Crystal, Symmetry, System, Functional, Result
Pt2In3Ga, P-4m2, +2% uniaxial strain along [100], DFT-PBE, volume 21.5 Å³/atom
Hf2Ti2CN3, Cm, -, DFT-r2SCAN, theoretical E_gap 0.00 eV
Fe₅Co₃Ni₂, Cmmm, ε_biax = +2% in the (001) plane, SevenNet-l3i5 (machine-learned potential), strain energy 4.641 meV atom⁻¹; half-trace of the in-plane stress tensor (compression negative) 2.953 GPa
Nd2Co12P7, P-6, -, DFT-PBE, volume 12.3 Å³/atom
Zn2GeSiN4, Pc, -1.2% uniaxial strain along [001], DFT-PBEsol, unit-cell edge length a 5.117 Å; b lattice parameter 6.358 Å; unit-cell edge length c 5.274 Å; calculated density 5.564 g/cm^3; ⟨dNN⟩ 1.842 Å; minimum first-shell distance around Si 1.751 Å
Sn₅Ge₃O₈, Imm2, -, r2SCAN+rVV10, volume 15.9 Å³/atom
rock-salt ZrN, -, "under biaxial strain of +3% in the (001) plane, other dimensions fixed", PET-OMAD-S (machine-learned potential), strain energy 37.03 meV atom⁻¹; half-trace of the in-plane stress tensor (compression negative) 15.51 GPa
BiSb₃Te₆, -, "free-standing 2D crystal, strained +1% along both in-plane axes", PBE+D3(BJ), ionization potential 5.16 eV